Simulation summary

| Compound | Symmetry | System | Method | Remark | Result |
|---|---|---|---|---|---|
| GePr2Rh3 | R-3m | (01-12) surface | RPBE | on (01−12), nearest to Rh | barrier to splitting gaseous N2 in RPBE 1.25 eV; barrier to splitting adsorbed N2 in RPBE 2.06 eV; transition-state energy for splitting N2 in RPBE 1.25 eV; energy of N2's fragments side by side in RPBE 0.68 eV |
| L10 GaMn | P4/mmm | (101) surface | RPBE | on (101), next to Ga and Mn | barrier to splitting gaseous N2 in RPBE 2.49 eV; transition-state energy for splitting N2 in RPBE 2.491 eV; energy of N2's fragments side by side in RPBE 0.16 eV |
| Mg2Ni3P | R-3m | (0001) surface | RPBE | on (0001), nearest to Ni | barrier to splitting gaseous N2 in RPBE 1.70 eV; barrier to splitting adsorbed N2 in RPBE 1.83 eV; transition-state energy for splitting N2 in RPBE 1.7 eV |
| In4LaNi | Cmcm | (112) surface | RPBE | on (112), next to In, La and Ni | barrier to splitting gaseous N2 in RPBE 1.49 eV; barrier to splitting adsorbed N2 in RPBE 1.92 eV; transition-state energy for splitting N2 in RPBE 1.485 eV; energy of N2's fragments side by side in RPBE 0.28 eV |
| HoRhSb | Pnma | (201) surface | RPBE | on (201), next to Ho, Rh and Sb | barrier to splitting gaseous N2 in RPBE 0.63 eV; barrier to splitting adsorbed N2 in RPBE 1.34 eV; transition-state energy for splitting N2 in RPBE 0.629 eV; energy of N2's fragments side by side in RPBE -0.59 eV |
| CuPt2Sr3 | Pnma | (101) surface | RPBE | on (101), next to Cu, Pt and Sr | barrier to splitting gaseous N2 in RPBE 2.55 eV; transition-state energy for splitting N2 in RPBE 2.547 eV |
| Ca2Rh3Zn | R-3m | (01-12) surface | RPBE | on (01−12), next to Ca and Rh | barrier to splitting gaseous N2 in RPBE 1.47 eV; barrier to splitting adsorbed N2 in RPBE 2.37 eV; transition-state energy for splitting N2 in RPBE 1.47 eV; energy of N2's fragments side by side in RPBE 0.93 eV |
| Zr2PdGa3 | Cm | (001) surface | RPBE | on the second side of (001), next to Ga, Pd and Zr | barrier to splitting gaseous N2 in RPBE 0.86 eV; barrier to splitting adsorbed N2 in RPBE 1.28 eV; transition-state energy for splitting N2 in RPBE 0.858 eV; energy of N2's fragments side by side in RPBE -0.33 eV |
| η2-AlCu | C2/m | (010) surface | RPBE | on (010), nearest to Al | barrier to splitting gaseous N2 in RPBE 1.34 eV; energy of N2's fragments side by side in RPBE 0.16 eV |
| D022-Mn3Ge | I4/mmm | (112) surface | RPBE | on (112), next to Mn | barrier to splitting gaseous N2 in RPBE 0.92 eV; transition-state energy for splitting N2 in RPBE 0.92 eV |
| ordered W0.5Mo0.5 | Cmmm | (010) surface | RPBE | on (010), nearest to Mo | barrier to splitting gaseous N2 in RPBE 0.05 eV |
| ZrMo3B2C2 | Amm2 | (001) surface | RPBE | on the ZrC side of (001), nearest to C and Zr | barrier to splitting gaseous N2 in RPBE 2.34 eV; barrier to splitting adsorbed N2 in RPBE 2.54 eV; transition-state energy for splitting N2 in RPBE 2.34 eV |
| β1-NiZn | P4/mmm | (101) surface | RPBE | on (101), next to Ni and Zn | barrier to splitting gaseous N2 in RPBE 3.72 eV; energy of N2's fragments side by side in RPBE 3.06 eV; transition-state energy for splitting N2 in RPBE 3.725 eV |
| CrNiP | Pnma | (210) surface | RPBE | on (210), next to Cr and Ni | barrier to splitting gaseous N2 in RPBE 2.99 eV |
| Hf3TiN2 | Amm2 | (001) surface | RPBE | on the Ti side of (001) | barrier to splitting gaseous N2 in RPBE 0.00 eV |
| RhCuGa2 | Fm-3m | (110) surface | RPBE | on (110), next to Cu, Ga and Rh | barrier to splitting gaseous N2 in RPBE 3.72 eV; transition-state energy for splitting N2 in RPBE 3.718 eV; energy of N2's fragments side by side in RPBE 2.37 eV |
| FeHf3N | Cmcm | (130) surface | RPBE | on (130) | barrier to splitting gaseous N2 in RPBE 0.00 eV |
| CsCl-type ScZn | - | (110) surface | RPBE | on (110), next to Sc and Zn | barrier to splitting gaseous N2 in RPBE 0.16 eV; energy of N2's fragments side by side in RPBE -3.18 eV |
| Ca3GeN | Pm-3m | (100) surface | RPBE | on the CaGe side of (100), next to Ca and Ge | barrier to splitting gaseous N2 in RPBE 1.43 eV; energy of N2's fragments side by side in RPBE 0.58 eV |
| Mn3Co3Ga2 | R3m | (11-20) surface | RPBE | on (11−20), next to Co and Mn | barrier to splitting gaseous N2 in RPBE 0.98 eV; transition-state energy for splitting N2 in RPBE 0.983 eV |
| 211 MAX phase vanadium aluminum carbide | - | (10-10) surface | RPBE | on (10−10), next to Al and V | barrier to splitting gaseous N2 in RPBE 0.42 eV; barrier to splitting adsorbed N2 in RPBE 0.79 eV; transition-state energy for splitting N2 in RPBE 0.423 eV; energy of N2's fragments side by side in RPBE -1.64 eV |
| BaZn | Pm-3m | (110) surface | RPBE | on (110), next to Ba and Zn | barrier to splitting gaseous N2 in RPBE 0.96 eV; energy of N2's fragments side by side in RPBE -0.68 eV; transition-state energy for splitting N2 in RPBE 0.964 eV |
| NiPdTe | P4/nmm | (001) surface | RPBE | on (001), next to Ni, Pd and Te | barrier to splitting gaseous N2 in RPBE 5.35 eV; transition-state energy for splitting N2 in RPBE 5.347 eV; energy of N2's fragments side by side in RPBE 4.89 eV |
| GaSiTi | Cmcm | (151) surface | RPBE | on (151), next to Si and Ti | barrier to splitting gaseous N2 in RPBE 0.54 eV; barrier to splitting adsorbed N2 in RPBE 1.00 eV; transition-state energy for splitting N2 in RPBE 0.544 eV; energy of N2's fragments side by side in RPBE -1.14 eV |